Simulation summary

FrCrSe2 in R3m, #160 / HSE06 (remark: doubtful: it includes the strain energy of another functional's geometry) / formation energy per atom: -1.0 eV/atom
La2CoIr3 in R-3m / rMS-RPBEl (remark: doubtful: it includes the strain energy of another functional's geometry) / formation energy per atom: -0.5 eV/atom
HfZrTiNi in I4/mmm, #139 / LDA (remark: doubtful: it includes the strain energy of another functional's geometry) / formation energy per atom: -0.2 eV/atom
Ti4Ta2C5 in C2/m, #12 / PET-OMAD-S (machine-learned potential) / formation energy per atom: -0.9 eV/atom
CoNi2Cu3Al6 in Cmmm / r2SCAN (remark: doubtful: it includes the strain energy of another functional's geometry) / formation energy per atom: -0.5 eV/atom
RhGaSb in F-43m, #216 / PET-OMat-S (machine-learned potential) / formation energy per atom: -0.4 eV/atom
Y3Cu3Al2In in Amm2, #38 / optB88-vdW (remark: doubtful: it includes the strain energy of another functional's geometry) / formation energy per atom: -0.5 eV/atom
Mg4IrPtIn2 in P-6m2, #187 / HSE06 (remark: doubtful: it includes the strain energy of another functional's geometry) / formation energy per atom: -0.5 eV/atom
Ba4Pd4LiAg3Zn4 in R3m / LDA (remark: doubtful: it includes the strain energy of another functional's geometry) / formation energy per atom: -0.4 eV/atom
Y3Cu2Pd2Ga4 in Cm / PET-MAD-S 1.6 (machine-learned potential) / formation energy per atom: -0.7 eV/atom
HfTiIrAl8 in I4/mmm, #139 / PBEsol+D3(BJ)-ATM / formation energy per atom: -0.5 eV/atom
Ag2In2GeO6 in C2/m, #12 / MACE-MPA-0 (machine-learned potential) / formation energy per atom: -1.3 eV/atom